DFT results

When CuB2O4 [R-3] is calculated with r²SCAN+U, the density is 4.26 g/cm³ and the energy above competing phases is 155 meV/atom. Experimentally, CuB2O4 (I-42d) has a density of 3.859 g/cm³ (298 K).